Calculated properties

## trigonal V2AgCsCl8 [P-3]
r2SCAN + SOC results
MCA constant: 0.012 MJ/m³
magnetocrystalline anisotropy (MCA): 0.012 meV per magnetic atom

## hexagonal In3MnSc3Ge2 [P-62m]
r2SCAN + SOC results
orbital moment per Mn atom (M ∥ c): 0.010 μ_B
μ_orb of Mn (spins ∥ a): 0.015 μ_B

## PtSi3As2 [P1]
r2SCAN + SOC results
remark: The undoped crystal's own electrons and holes change the coefficient by 10 μV/K or more up to 10¹⁸ per cm³ at 600 K and up to 10¹⁹ at 900 K, and the second set's often at heavier doping and lower temperature too. Those values, of which some even have their sign reversed, hang on the gap, and on giving electrons and holes the same relaxation time. r2SCAN usually makes a gap too narrow. HSE06 gives these bands a gap of 0.76 eV
Seebeck coefficient α (undoped, direction of maximum σ, T = 300 K): -347 μV/K
300 K undoped thermopower along the axis of third-highest σ: 68 μV/K

## monoclinic IrRh2Rb3Se6 [C2/m]
r²SCAN results
Ir-site V_zz: 7.03 ×10²¹ V/m²
iridium electric field gradient (EFG) asymmetry parameter: 0.00
size of the Ir NMR quadrupolar coupling C_Q: 139 MHz
highest-frequency Ir NQR line: 69.3 MHz

## orthorhombic SnLaBa2S5 [Cmc2_1]
HSE06 + SOC results
Seebeck coefficient S (undoped, DOS scattering, 300 K): 3 μV/K
Seebeck coefficient S (undoped, DOS scattering, 600 K): 6 μV/K
Seebeck coefficient S (undoped, DOS scattering, 900 K): 9 μV/K

## non-crystalline Mn0.47P0.24Sc0.15Co0.14
r²SCAN results
remark: a learned potential made the glass
density: 5.50 g/cm^3

## Rb2MoO3(SeO3) [Pnma], at 300 K
r²SCAN results
a-axis lattice thermal conductivity of a single 100 nm grain: 1.3 W/m·K

## orthorhombic SnTi5 [Cmmm]
r²SCAN results
number of interstitial electrons per formula unit: 0.43

## orthorhombic CaNi2O10P2 [Fddd]
r2SCAN+U results
cell volume per atom: 10.9 Å3/atom

## IrInSn3 [Pmma], 193Ir Mössbauer spectrum
r²SCAN results
Mössbauer quadrupole splitting of iridium: 1.02 mm/s
Ir-site V_zz: 6.09 ×10²¹ V/m²
iridium electric field gradient (EFG) asymmetry parameter: 0.71

## hexagonal SnHgCa [P6_3mc]
r²SCAN results
Hg-site V_zz: 9.32 ×10²¹ V/m²
mercury electric field gradient (EFG) asymmetry parameter: 0.00

## PbAuF4 [P-1], 197Au Mössbauer spectrum
r2SCAN+rVV10 results
Mössbauer quadrupole splitting of gold: -0.70 mm/s
Au-site V_zz: -6.22 ×10²¹ V/m²
gold electric field gradient (EFG) asymmetry parameter: 0.60

## triclinic TiZr3Pb4O12 [P1], gadolinium incorporated on the lead sublattice, 1a site (0, 0, 0), most favorable growth conditions for the defect
r2SCAN with HSE06 band edges results
remark: further charges may be stable
defect formation energy ΔH_D,q (q = +1, E_F = E_V): -1.64 eV
defect formation energy ΔH_D,q (q = 0, E_F = E_V): 1.57 eV

## monoclinic In5Mn2Hf4 [P2/m]
r²SCAN results
magnetic Curie temperature: 273 K

## tetragonal RhMoV14 [P4/mmm]
r²SCAN results
G: 51.2 GPa
Young's modulus of elasticity: 141 GPa
Ranganathan–Ostoja-Starzewski anisotropy index: 0.99

## orthorhombic SnIrLa [Pnma], Mössbauer hyperfine parameters of 193Ir
r²SCAN results
Mössbauer quadrupole splitting of iridium: 4.75 mm/s
Ir-site V_zz: 30.7 ×10²¹ V/m²
iridium electric field gradient (EFG) asymmetry parameter: 0.16

## tetragonal Bi2Pd2ZrMg [I-42d]
r²SCAN results
size of the Zr NMR quadrupolar coupling C_Q: 1.56 MHz
highest-frequency Zr NQR line: 0.469 MHz

## trigonal Ga2Ca2Se2S3 [P-3m1]
HSE06 + SOC results
relaxation-time-normalized electrical conductivity of the undoped crystal parallel to the a axis at 900 K: 8.5e-05 ×10¹⁸ per Ω m s
ratio of c-axis electrical conductivity to relaxation time at 900 K without doping: 8.8e-06 ×10¹⁸ per Ω m s

## tetragonal Pt4FeW [P4/mmm]
r2SCAN + SOC results
μ_orb of Fe (spins ∥ a): 0.047 μ_B

## monoclinic Pt4SrP6 [C2/c]
r2SCAN + SOC results
remark: The undoped crystal's own electrons and holes change the coefficient by 10 μV/K or more up to 10¹⁸ per cm³ at 600 K and up to 10¹⁹ at 900 K, and the second set's often at heavier doping and lower temperature too. Those values, of which some even have their sign reversed, hang on the gap, and on giving electrons and holes the same relaxation time. r2SCAN usually makes a gap too narrow. HSE06 gives these bands a gap of 0.84 eV
600 K undoped thermopower along the axis of second-highest σ: -1 μV/K
900 K undoped thermopower along the axis of second-highest σ: -1 μV/K

## orthorhombic Rb2P3 [Fmmm], conduction electrons
HSE06 + SOC results
thermopower at 900 K for a doping level of 1e+18 cm⁻³: -683 μV/K
thermopower at 900 K for a doping level of 1e+19 cm⁻³: -487 μV/K
thermopower at 900 K for a doping level of 1e+20 cm⁻³: -297 μV/K
thermopower at 900 K for a doping level of 1e+21 cm⁻³: -140 μV/K

## orthorhombic AlGaV4 [Cmmm]
r2SCAN + SOC results
MCA constant: 0.018 MJ/m³
magnetocrystalline anisotropy (MCA): 0.0023 meV per magnetic atom

## tetragonal Al2PtIrCa [P4/nmm]
r²SCAN results
Ir-site V_zz: 30.8 ×10²¹ V/m²
iridium electric field gradient (EFG) asymmetry parameter: 0.00

## orthorhombic NiFeCr2 [Cmm2]
r²SCAN results
⟨q_Bader⟩(Cr): 0.18 e
⟨q_Bader⟩(Fe): 0.04 e
⟨q_Bader⟩(Ni): -0.41 e

## trigonal Ga6IrBa2 [P-3m1], Mössbauer hyperfine parameters of 193Ir
r²SCAN results
Mössbauer quadrupole splitting of iridium: 0.47 mm/s
Ir-site V_zz: 3.07 ×10²¹ V/m²
iridium electric field gradient (EFG) asymmetry parameter: 0.00

## hexagonal Mg3LaAs3 [P6_3/mmc], conduction electrons
r2SCAN + SOC results
remark: The undoped crystal's own electrons and holes change the coefficient by 10 μV/K or more up to 10¹⁸ per cm³ at 900 K, and the second set's often at heavier doping and lower temperature too. Those values hang on the gap, and on giving electrons and holes the same relaxation time. r2SCAN usually makes a gap too narrow. HSE06 gives these bands a gap of 1.20 eV
peak relaxation-time-normalized power factor at 300 K: 14 ×10¹⁰ W/(m K² s)
peak relaxation-time-normalized power factor at 600 K: 36 ×10¹⁰ W/(m K² s)
peak relaxation-time-normalized power factor at 900 K: 56 ×10¹⁰ W/(m K² s)

## orthorhombic WCr2CuO8 [Cmmm]
r²SCAN results
spin-wave stiffness constant D: 594 meV Å²
micromagnetic exchange constant: 5.8 pJ/m

## Nb2RhAu [P4/mmm], 197Au Mössbauer spectrum
r²SCAN results
Mössbauer quadrupole splitting of gold: -2.45 mm/s
Au-site V_zz: -23.1 ×10²¹ V/m²
gold electric field gradient (EFG) asymmetry parameter: 0.00

## tetragonal AuCo2Y3 [P4/mmm]
r²SCAN results
Au-site V_zz: -20.4 ×10²¹ V/m²
gold electric field gradient (EFG) asymmetry parameter: 0.00

## CaAgAsO4 [Cmcm]
GW (G₀W₀@r2SCAN) results
theoretical band gap: 4.11 eV

## monoclinic MnH2Cl4 [C2/m]
r2SCAN + SOC results
MCA constant: 0.044 MJ/m³
magnetocrystalline anisotropy (MCA): 0.038 meV per magnetic atom

## orthorhombic VMgF4 [Cmmm]
r2SCAN + SOC results
orbital moment μ_L of V for spins parallel to [1 −0.35 0]: -0.026 μ_B
orbital moment μ_L of V for spins parallel to [0.34 1 0]: -0.025 μ_B